## TaWGe2Si2 [P4/mmm], (110) surface, 11.6 Å film
r²SCAN results
mean distance to the nearest neighbour: 2.587 Å
distance between the film's outermost nuclei: 9.717 Å
shortest distance between two atoms: 2.435 Å

## FeRh6Pt intermetallic [P4/mmm, #123], Fe-site Au, 1 in 4
BLYP results
remark: doubtful: it includes the strain energy of another functional's geometry
substitution energy: 1.0 eV

## zinc zirconium fluoride Zn2ZrF8 [C2/m, #12], (001) surface plane, 4.3 Å film
r²SCAN results
electron affinity: 3.1 eV

## CdHgMgS4Zn [I-4, #82]
PET-OMAD-S (machine-learned potential) results
volume: 23 Å³ per atom